First-principles data

With r2SCAN meta-GGA, we obtain for PdPtCu2 [P4/mmm] a states at the Fermi level of 0.79 per eV per atom. Calculations on Sc5RuCu4 [P4/mmm] with r2SCAN meta-GGA yield a states at the Fermi level of 0.65 per eV per atom. Calculations on Sc4O3N [Pm-3m] with r2SCAN meta-GGA yield a states at the Fermi level of 0.33 per eV per atom. Calculations on Ca2AuZn7 [P-4m2] with r2SCAN meta-GGA yield a states at the Fermi level of 0.45 per eV per atom. With r2SCAN meta-GGA, we obtain for Sc4Si3 [I-43d] a states at the Fermi level of 0.13 per eV per atom. Calculations on Ta2VSe6 [C2/m] with r2SCAN+rVV10 yield a states at the Fermi level of 0.21 per eV per atom. With r2SCAN meta-GGA, we obtain for ScTaRu2 [Fm-3m] a states at the Fermi level of 0.099 per eV per atom. With r2SCAN meta-GGA, we obtain for MoAl2 [Cmcm] a states at the Fermi level of 0.28 per eV per atom. Calculations on VNi9Al2 [P4/mmm] with r2SCAN meta-GGA yield a states at the Fermi level of 0.50 per eV per atom. Calculations on La6TeSe3S2 [C2/m] with r2SCAN+rVV10 yield a states at the Fermi level of 0.58 per eV per atom. With r2SCAN meta-GGA, we obtain for LiMg3Rh2 [P-3m1] a states at the Fermi level of 0.32 per eV per atom. Calculations on ZnAl5 [P4/mmm] with r2SCAN meta-GGA yield a states at the Fermi level of 0.32 per eV per atom. Calculations on HfV6Ga6 [Immm] with r2SCAN meta-GGA yield a states at the Fermi level of 0.55 per eV per atom. Calculations on Mg3Ag4In [P4/mmm] with r2SCAN meta-GGA yield a states at the Fermi level of 0.23 per eV per atom. With r2SCAN meta-GGA, we obtain for Sc2Co3Si4 [Cmce] a states at the Fermi level of 0.47 per eV per atom. With r2SCAN+rVV10, we obtain for Y2PtTe [R-3m] a states at the Fermi level of 0.59 per eV per atom. With r2SCAN meta-GGA, we obtain for LaCuZn [Pmma] a states at the Fermi level of 0.74 per eV per atom. Calculations on Ba3In7Sn4 [C2/m] with r2SCAN meta-GGA yield a states at the Fermi level of 0.37 per eV per atom. Calculations on MnFe7 [I4/mmm] with r2SCAN meta-GGA yield a states at the Fermi level of 0.66 per eV per atom. Calculations on TiNiAs2 [Pnma] with r2SCAN meta-GGA yield a states at the Fermi level of 0.49 per eV per atom. With r2SCAN meta-GGA, we obtain for YSc2Mg [P4/mmm] a states at the Fermi level of 0.80 per eV per atom. With r2SCAN meta-GGA, we obtain for CaTi2N3 [Immm] a states at the Fermi level of 0.42 per eV per atom. With r2SCAN meta-GGA, we obtain for CaFe4Sb12 skutterudite a states at the Fermi level of 0.25 per eV per atom. Calculations on Ba5Ga2As [I4/mcm] with r2SCAN meta-GGA yield a states at the Fermi level of 0.45 per eV per atom.